Calculated properties

According to r²SCAN+rVV10, Cu_i[0] in PbB2O3F2 in No. 157 (simulation box of 24 atoms) has a largest displacement magnitude among host-lattice atoms of 0.685 Å.
At the r2SCAN level, H_i[0] in ScGaAlN3 in No. 36 (simulation box of 24 atoms) shows a largest displacement magnitude among host-lattice atoms of 0.352 Å.
At the r2SCAN level, Li_i[0] in barium zinc oxide in No. 63 (simulation box of 32 atoms) shows a largest displacement magnitude among host-lattice atoms of 0.442 Å.
At the r2SCAN level, H_i[0] in Sr2PdGa3 in No. 187 (simulation box of 24 atoms) shows a largest displacement magnitude among host-lattice atoms of 0.101 Å.
At the HSE06 level, a neutral Ba interstitial in NaBa4CuC2O10 in I-42m (36-atom cell) shows a largest displacement magnitude among host-lattice atoms of 1.542 Å.
According to r²SCAN+D3(BJ), a neutral Se interstitial in Sb2Se in P-3m1 (36-atom cell) has a largest displacement magnitude among host-lattice atoms of 1.061 Å.
According to r2SCAN, a neutral At interstitial in RaCoO6At in P312 (27-atom cell) has a largest displacement magnitude among host-lattice atoms of 0.362 Å.
At the r2SCAN level, F_i[0] in Ba3Nb2TiO9 in No. 164 (simulation box of 30 atoms) shows a largest displacement magnitude among host-lattice atoms of 0.631 Å.
According to r2SCAN, O_i[0] in Y2Sc3GaN6 in No. 12 (simulation box of 36 atoms) has a largest displacement magnitude among host-lattice atoms of 0.897 Å.
According to r2SCAN, Mg_i[0] in Ca2MgNi4Sb3 in No. 115 (simulation box of 30 atoms) has a largest displacement magnitude among host-lattice atoms of 1.042 Å.
According to r²SCAN+D3(BJ), O_i[0] in ordered HfSe1.5Te0.5 in No. 12 (simulation box of 24 atoms) has a largest displacement magnitude among host-lattice atoms of 0.951 Å.
At the PBEsol level, a neutral O interstitial in Gd6BiO12 in R-3 (38-atom cell) shows a largest displacement magnitude among host-lattice atoms of 1.336 Å.
At the r2SCAN level, a neutral Cu interstitial in Cs2Rb2OBr2 in I4/mmm (35-atom cell) shows a largest displacement magnitude among host-lattice atoms of 1.116 Å.
At the r2SCAN level, a neutral Ni-on-Hf antisite in Hf3Zr3NiSb2 in P31m (27-atom cell) shows a largest displacement magnitude among host-lattice atoms of 0.124 Å.
At the r²SCAN+D3(BJ) level, a neutral O interstitial in HfZrSSe3 in P3m1 (48-atom cell) shows a largest displacement magnitude among host-lattice atoms of 0.956 Å.
According to PBEsol, Se_i[0] in CuMnSeTe in No. 8 (simulation box of 32 atoms) has a largest displacement magnitude among host-lattice atoms of 2.217 Å.